hybrid DFT (HSE06) gives Mg2SrWO6 (C2/m) a calculated minimum direct band gap of 4.710 eV.
GW (G0W0@PBEsol) predicts that TiSi2C3 (P3m1) (at 20 GPa) has a calculated minimum direct band gap of 1.830 eV.
DFT (LDA) gives Hf3PtS3Se5 (P3m1) (+2% biaxial strain in the (0001) plane) a calculated minimum direct band gap of 0.865 eV.
SCAN gives K2CdSiS4 (I-42m) a calculated minimum direct band gap of 3.624 eV.